DFT results

Compound	Space group	System	experiment	Functional	Remark	Result
HfSeTe	-	two-dimensional structure	-	DFT (LDA)	doubtful	ionization potential 5.52 eV
tetragonal rutile tin dioxide	-	-	formation enthalpy -581 kJ/mol, or -2.01 eV/atom (tetragonal, 293 K)	DFT (r2SCAN)	doubtful: it includes the strain energy of another functional's geometry	formation energy -1.90 eV/atom
HfVN₂	P6̄m2	-	-	PET-OMAD-S (machine-learned potential)	-	shear modulus (Hill average) 140.7 GPa; Young's modulus (Hill average) 360.7 GPa; elastic constant C11 488.7 GPa; elastic constant C12 172.2 GPa; elastic constant C13 159.2 GPa; elastic constant C33 523.0 GPa
Ag₄In	P6̄m2	-	-	DFT (r2SCAN)	doubtful: it includes the strain energy of another functional's geometry	formation energy 0.04 eV/atom
InI (indium(I) iodide)	Cmcm	-	-	HSE06@PBE	-	theoretical band gap 1.72 eV
HfWO5	Pmma	-	-	DFT-PBEsol	-	formation energy -2.72 eV/atom
Sr₂HfTiO₆	Amm2	+2.4% shear, axes [001] and [100]	-	DFT-PBE	doubtful	electron effective mass 2.89 m_e
tetragonal perovskite lead titanate	-	uniaxial strain ε = +0.75% along [110]	unstrained PbTiO3 (P4mm): electronic permittivity 7 (300 K), refractive index 2.668 (ceramic, at 633 nm)	DFT-PBE	-	lowest optical phonon at the zone centre (negative if imaginary) 93.56 cm⁻¹; mean electronic relative permittivity 6.169; long-wavelength refractive index (mean over directions) 2.484